First-principles data

Calculations on BiTaW2O10 (Amm2) with r2SCAN yield a hull distance of 101 meV/atom, a cohesive energy (E_coh) of 6.16 eV/atom, a density ρ of 8.06 g/cm³ and a formation energy with SOC of -2.220 eV/atom. Experimentally, BiTaW2O10 (P-62m) has a density of 8300 kg/m³.

With r2SCAN+U+rVV10, we obtain for K2MnI4 (P2_1/m, No. 11) a calculated minimum direct band gap of 3.83 eV and a calculated E_g^SOC of 3.61 eV.

Calculations on BiZnVO5 (P2_1/c, No. 14) with r2SCAN yield a m_h* (10° from c) of 2.1 mₑ, a m_h* along b of 4.2 mₑ and an effective mass of holes at 10° to the bc-plane normal of 7.9 mₑ.

Calculations on Zr4AlC2 (Cmcm, No. 63) with r2SCAN yield a shear modulus of 100 GPa, a modulus of elasticity of 246 GPa, a Poisson's ratio of 0.23, a density ρ of 5.89 g/cm³, a hydrostatic bulk modulus of 152 GPa and an A_U of 0.27.

Calculations on K2SiTe3O12 (R-3m) with r2SCAN yield a tellurium electric field gradient (V_zz) of -16.3 ×10²¹ V/m² and an electric field gradient asymmetry η at the tellurium nucleus of 0.12.

With r2SCAN+rVV10, we obtain for CsPbGaTe3 (Cmcm, No. 63) an enthalpy of formation of -0.72 eV/atom.

Calculations on Ca2TaWO6 (P2_1/c, No. 14) with r2SCAN+U yield a calcium electric field gradient (V_zz) of -2.33 ×10²¹ V/m², an electric field gradient asymmetry η at the calcium nucleus of 0.34, a modulus of the calcium nuclear quadrupole coupling e²Qq/h of 2.30 MHz, a highest NQR transition frequency for Ca of 0.486 MHz, a tantalum electric field gradient (V_zz) of -4.75 ×10²¹ V/m² and an electric field gradient asymmetry η at the tantalum nucleus of 0.88.

Calculations on Rb2PaNpSe4 (P2/m) with r2SCAN+rVV10 yield an enthalpy of formation of -1.66 eV/atom.